Calculated properties

GaAl2BC3 [P6_3mc] was studied in r2SCAN+rVV10, where its calculated E_g^dir equals 2.40 eV. Within hybrid DFT (HSE06), CoCrO3 [R-3] is found to have a calculated E_g^dir of 3.89 eV, a crystal density of 5.88 g/cm³ and a decomposition energy ΔE_d (compound minus competing phases) of 76 meV/atom. MgPtMoO6 [P-42_1m] was studied in hybrid DFT (HSE06), where its calculated E_g^dir equals 2.18 eV and its calculated electronic band gap E_g with SOC included equals 1.92 eV. Within hybrid DFT (HSE06), Mg4SbTe2I [I-42m] is found to have a calculated E_g^dir of 2.74 eV and a calculated electronic band gap E_g with SOC included of 2.44 eV.